Simulation summary

Crystal, Space group, System, experiment, Functional, Remark, Result
Hg2CrO4, C2/c, on the lattice of Hg2MoO4, -, GGA-PBEsol, -, hole mass (harmonic mean over directions) 0.541 m_e
TiO2, P3221, +0.8% uniaxial strain along [1-100], "unstrained TiO2 (anatase, I41/amd): hole mass 0.8 m_e", GLLB-SC, doubtful, hole mass (harmonic mean over directions) 2.453 m_e
Ta₂LiRbO₆, Fm3̄m, cell parameters taken from CsLiTa₂O₆, -, DFT-LDA, doubtful, hole mass (harmonic mean over directions) 1.545 m_e
SnHfO2S, P4/mmm, -, -, GGA-PBE, -, hole mass (harmonic mean over directions) 0.118 m_e
Pb3HfTi2O9, P4/mmm, -, -, GGA-PBEsol, -, hole mass (harmonic mean over directions) 0.418 m_e
NbBiLi₂O₆, R3, -, -, GGA-PBE, doubtful, hole mass (harmonic mean over directions) 2.187 m_e
Hf₂PbBaO₆, P4/mmm, under biaxial strain of -0.8% in the (001) plane, -, r²SCAN, -, "hole mass (harmonic mean over directions) 0.572 m_e; energy relative to the unstrained cell 2.257 meV/atom; mean in-plane stress, positive in tension -3.216 GPa"
Al₃InPAs₃, Pm, -1.6% axial strain in the [001] direction, -, DFT-LDA, -, hole mass (harmonic mean over directions) 0.230 m_e
GeSiO4, Cmmm, on the lattice of SnSiO4, -, GGA-PBEsol, -, hole mass (harmonic mean over directions) 1.459 m_e
ordered Sn₀.₅Ge₀.₅O₂, Pmn2₁, +1.5% axial strain in the [100] direction, -, GGA-PBE, -, "hole mass (harmonic mean over directions) 1.520 m_e; energy relative to the unstrained cell 2.297 meV/atom; uniaxial stress, positive in tension 4.461 GPa"
TaPb₂ScO₆, Amm2, -, -, GGA-PBE, -, hole mass (harmonic mean over directions) 0.551 m_e
Tl₂Pb₃O₅F₂, I4/mmm, cell parameters taken from Pb₃In₂O₅F₂, -, r²SCAN, -, hole mass (harmonic mean over directions) 0.653 m_e